DFT results

| crystal | system | functional | remark | Arrhenius activation energy of the reaction from the adsorbed state (250 °C) [eV] | log10 of the rate constant of the reaction from the adsorbed state in s⁻¹ (250 °C) | log10 of the reverse rate constant in s⁻¹ (250 °C) | log10 of the reaction probability per collision (250 °C) |
|---|---|---|---|---|---|---|---|
| amorphous HfO2 with 6.7 OH per nm² | reaction O-H* + ZrCl4 → O-ZrCl3* + HCl at a full inhibitor layer of aniline (bound by aniline + OH* → C6H6N* + H2O; 4.2 per nm²), 1.19 nm² cell, gas at 10 Pa | transition-state theory on ωB97M-V//r2SCAN+rVV10 | not checked against measurements; one patch of a glass that a learned potential made; with estimated vibrations | 0.97 | 3.8 | 0.8 | -8.0 |